Calculated properties

SevenNet-l3i5 (machine-learned potential) gives a neutral Ge vacancy (site 5 of 15) in SnGe15 (R3m) (48-atom cell, Sn-rich) an E$_{form}$ of 1.58 eV. DFT (LDA) predicts that a neutral tungsten vacancy (site 1 of 2) in zirconium tungsten nitride (Zr$_{3}$W$_{3}$N$_{4}$) (C2) (30-atom cell, from the pure elements) (remark: doubtful: it includes the strain energy of another functional's geometry) has an E$_{form}$ of 1.19 eV. DFT-r2SCAN predicts that a neutral vacancy on the Cd sublattice (site 2 of 6) in Cd6SSeTe4 (No. 8) (24-atom supercell, elemental reference states) has an E$_{form}$ of 3.00 eV. DFT-r2SCAN predicts that a neutral Cu-on-Zn antisite in Mg3Cu2Zn2P4 (P-3m1) (33-atom cell, from the pure elements) has an E$_{form}$ of 0.01 eV. DFT-HSE06 gives neutral hydrogen at an interstitial site in zirconium rhodium arsenide (ZrRhAs) (P31m) (27-atom cell, from the pure elements) (remark: doubtful: it includes the strain energy of another functional's geometry) an E$_{form}$ of 0.54 eV. HSE06+D3(BJ) predicts that a neutral Ge interstitial in GaGeSe (R-3m) (24-atom cell, from the pure elements) (remark: doubtful: it includes the strain energy of another functional's geometry) has an E$_{form}$ of 3.10 eV. r2SCAN+rVV10 predicts that a neutral oxygen vacancy in rubidium platinum oxide (Rb$_{3}$PtO$_{4}$) (I4/mmm) (32-atom cell, from the pure elements) has an E$_{form}$ of 0.67 eV. DFT-PBEsol gives a neutral titanium vacancy (site 4 of 4) in titanium selenide (Ti$_{3}$Se$_{5}$) (P-1) (32-atom cell, Ti-rich) an E$_{form}$ of 3.81 eV. DFT-HSE06 predicts that a neutral lithium vacancy (site 1 of 2) in lithium oxide (LiO) (P-6m2) (48-atom cell, O-rich) (remark: doubtful: it includes the strain energy of another functional's geometry) has an E$_{form}$ of 1.50 eV. DFT-r2SCAN gives a neutral magnesium vacancy (next to 3 Se and 1 Te) in Mg$_{2}$Cd$_{4}$Se$_{3}$Te$_{3}$ (Cm) (36-atom cell, from the pure elements) an E$_{form}$ of 4.66 eV. DFT-r2SCAN gives a neutral cobalt vacancy (next to 9 Co and 5 Fe) in FeCo$_{3}$ intermetallic (P4/nmm) (32-atom cell, Fe-rich) an E$_{form}$ of 1.83 eV. SevenNet-0 (machine-learned potential) predicts that a neutral hydrogen vacancy (site 2 of 2) in H$_{2}$CuSeO$_{5}$ (P-1) (36-atom cell, from the pure elements) has an E$_{form}$ of 2.29 eV. DFT-r2SCAN gives a neutral vanadium vacancy in titanium vanadium oxide (TiVO$_{4}$) (Pnc2) (24-atom cell, from the pure elements) an E$_{form}$ of 7.81 eV. DFT-r2SCAN predicts that a neutral tin vacancy (site 1 of 6) in tin germanide (Sn$_{3}$Ge$_{4}$) (Cm) (42-atom cell, Ge-rich) (remark: doubtful: a label or description may not fit the structure that was computed) has an E$_{form}$ of 1.01 eV. DFT-r2SCAN predicts that a neutral oxygen vacancy in RaAs$_{2}$O$_{6}$ (P-31m) (27-atom cell, from the pure elements) has an E$_{form}$ of 4.04 eV. OFR2 predicts that a neutral silver vacancy (site 2 of 4) in silver indium antimonide (Ag$_{6}$InSb) (Pmm2) (32-atom cell, from the pure elements) (remark: doubtful: it includes the strain energy of another functional's geometry) has an E$_{form}$ of 0.43 eV. SCAN+rVV10 predicts that a neutral hafnium vacancy (site 2 of 4) in a sheet of ordered HfS$_{1.75}$Se$_{0.25}$ (36-atom cell, from the pure elements) (remark: doubtful: it includes the strain energy of another functional's geometry) has an E$_{form}$ of 8.33 eV. DFT-HSE06 gives neutral antisite tellurium on the sulfur sublattice (site 4 of 4) in a sheet of W$_{2}$MoS$_{4}$Te$_{2}$ (27-atom cell, from the pure elements) (remark: doubtful: it includes the strain energy of another functional's geometry) an E$_{form}$ of 0.80 eV. DFT (LDA) predicts that a neutral aluminum vacancy (site 2 of 3) in indium aluminum phosphide (In$_{4}$Al$_{3}$P$_{7}$) (R3m) (42-atom cell, from the pure elements) (remark: doubtful: it includes the strain energy of another functional's geometry) has an E$_{form}$ of 4.41 eV. DFT-HSE06 predicts that a neutral Ge vacancy in LaIr2GeSi (I4mm) (25-atom cell, from the pure elements) (remark: doubtful: it includes the strain energy of another functional's geometry) has an E$_{form}$ of 3.21 eV. DFT (LDA) predicts that a neutral indium vacancy (site 3 of 3) in ordered In$_{0.5}$Ga$_{0.5}$Sb (Pm) (24-atom cell, from the pure elements) (remark: doubtful: it includes the strain energy of another functional's geometry) has an E$_{form}$ of 2.25 eV. SCAN+rVV10 gives neutral xenon at an interstitial site in calcium iridium gold germanide (Ca$_{2}$Ir$_{3}$AuGe$_{4}$) (P-4m2) (30-atom cell, from the pure elements) (remark: doubtful: it includes the strain energy of another functional's geometry) an E$_{form}$ of 6.74 eV. WC predicts that neutral antisite chromium on the calcium sublattice in calcium chromium tantalum oxide (Ca$_{2}$CrTaO$_{6}$) (C2/m) (40-atom cell, from the pure elements) (remark: not the ground state; doubtful: it includes the strain energy of another functional's geometry) has an E$_{form}$ of 5.13 eV. DFT-PBEsol gives neutral antisite zirconium on the palladium sublattice (site 3 of 4) in MgZr$_{2}$Pd$_{9}$ intermetallic (P4/mmm) (24-atom cell, from the pure elements) an E$_{form}$ of 1.62 eV.